crystal; case; functional; remark; shortest bond from adsorbate N to surface Sn [Å]; largest change in Ti-N bond length on adsorption [Å]; largest change in C-N bond length on adsorption [Å]; largest change in C-H bond length on adsorption [Å]
Ti(NMe2)4 adsorbed on bare rutile SnO2(110); molecularly adsorbed at 0.78 per nm²; r²SCAN+rVV10; at best metastable, as a reacted form is lower in r2SCAN+rVV10; 2.29; 0.186; 0.043; -0.015